La2AgP2O (110) (space group C2/m, no. 12), 4.0 Å film | MACE-MPA-0 (machine-learned potential) | surface energy 0.78 J/m²